Mg8Pt2Cu in C2/m, No. 12 | r²SCAN | V/N 18.5 Å^3/atom
Cu3Ag in P4/nmm | r²SCAN | imaginary part of the interband dielectric function at 0.5 eV 38 | imaginary part of the interband dielectric function at 0.75 eV 8.3 | imaginary part of the interband dielectric function at 1 eV 3.0 | imaginary part of the interband dielectric function at 1.25 eV 1.4 | imaginary part of the interband dielectric function at 1.5 eV 0.87 | imaginary part of the interband dielectric function at 2 eV 5.6
ScCu2Ga2 in Immm, No. 71 | r²SCAN | resistivity–mean free path product along the worst axis 17.5 ×10⁻¹⁶ Ω m²
Rh7Sb in Fm-3m, No. 225 | r²SCAN | electric field gradient V_zz at Sb 0.00 ×10²¹ V/m²
MnZrTiSe4 in Cm, No. 8 | r²SCAN | intraband plasma frequency 1.05 eV | Fermi velocity v_F (rms) 1.94 ×10⁵ m/s | product of electrical resistivity ρ and carrier mean free path λ 97.2 ×10⁻¹⁶ Ω m² | minimum plasma energy ħω_p 0.75 eV | highest plasma frequency ω_p in any direction 1.17 eV | resistivity × MFP along the best axis 77.9 ×10⁻¹⁶ Ω m²
NaBaZrF7 in Pnma, No. 62 | r²SCAN | shear elastic modulus 26.3 GPa | E 67.6 GPa | ν 0.29 | crystallographic density D_x 4.57 g/cm3 | hydrostatic bulk modulus 52.2 GPa | universal anisotropy factor A_U 0.32
Dy2(CO3)3 in I213, No. 199 | r²SCAN | Dy 5d orbital occupancy per atom 1.1 | occupied Dy 5d band center relative to the valence band maximum -3.02 eV | C 2p orbital occupancy per atom 1.4 | occupied C 2p band center relative to the valence band maximum -5.25 eV | O 2p orbital occupancy per atom 4.7 | occupied O 2p band center relative to the valence band maximum -2.52 eV
CrCoRh2 in I4/mmm, No. 139 | r²SCAN | imaginary part of the interband dielectric function at 0.5 eV 53 | imaginary part of the interband dielectric function at 0.75 eV 46 | imaginary part of the interband dielectric function at 1 eV 40 | imaginary part of the interband dielectric function at 1.25 eV 45 | imaginary part of the interband dielectric function at 1.5 eV 51 | imaginary part of the interband dielectric function at 2 eV 31
BaIn2O4 in P21/m, No. 11 | r²SCAN | energy offset between the first and second valence bands 0.00 eV
CaNiO(AsO4) in P212121, No. 19 | r²SCAN+U | formation enthalpy -1.89 eV atom⁻¹
Th2Fe2In in Cmmm, No. 65 | r²SCAN | formation enthalpy -0.12 eV atom⁻¹
SrGeN2 in C2/c, No. 15 | r²SCAN shifted to the HSE06 gap | energy at which direct absorption first reaches 1 per micrometre 3.98 eV | computed energy difference ΔE (absorption onset minus band gap) 0.34 eV | energy at which direct absorption first reaches 10 per micrometre 4.71 eV | α_dir(589 nm) 0.00 per μm | theoretical maximum power conversion efficiency of a 0.5 μm thick solar cell from direct absorption 0.1 %
monoclinic TaS3 in P21/m, No. 11 | r²SCAN+rVV10 | perceptual lightness L* 64 | CIELAB a* -3 | CIELAB b* -1 | metric chroma C*_ab 3
ZrCo2SiC in Cmcm, No. 63 | r²SCAN | Zr 4d partial density of states at the Fermi level per eV per Zr atom 0.55 | Co 3d partial density of states at the Fermi level per eV per Co atom 0.34 | Si 3p partial density of states at the Fermi level per eV per Si atom 0.075 | C 2p partial density of states at the Fermi level per eV per C atom 0.063
Ce2NBr3 in I41/a | r²SCAN+U | Br 4p orbital occupancy per atom 5.4 | occupied Br 4p band center relative to the valence band maximum -3.57 eV
AcFeO3 in Pm-3m, No. 221 | r²SCAN+U | electron effective mass 6.20 mₑ
Zr2Fe7 in C2/m, No. 12 | r²SCAN | average net Bader charge per Zr atom 1.45 e | average net Bader charge per Fe atom -0.42 e
Ti3Ta2C4 in C2/m, No. 12 | r²SCAN | average interband contribution to Im(ε) in the 800–2500 nm range 28
BaAg4Ga2 in Cmmm, No. 65 | r²SCAN | elastic tensor component C11 108 GPa | elastic tensor component C12 49.5 GPa | elastic tensor component C13 24.0 GPa | elastic tensor component C22 82.3 GPa | elastic tensor component C23 53.5 GPa | elastic tensor component C33 107 GPa
In2HfF6 in P-3m1, No. 164 | r²SCAN+rVV10 | F 2p orbital occupancy per atom 5.5 | occupied F 2p band center relative to the valence band maximum -6.20 eV
Hf10VSb5 in I422, No. 97 | r²SCAN | abs(m_spin) on V (SOC) 1.25 Bohr magnetons
HfTiAs in I4/mmm | r²SCAN | As 4p orbital occupancy per atom 3.8 | occupied As 4p band center relative to the Fermi level -4.56 eV
CsYFeCl6 in C2, No. 5 | r²SCAN+U+rVV10 | a-axis hole mass m_h,a 14 mₑ
BaCaRhIn2 in P4/mmm, No. 123 | r²SCAN | 450 nm reflectance 46 % | 550 nm reflectance 46 % | 633 nm reflectance 48 % | 650 nm reflectance 47 %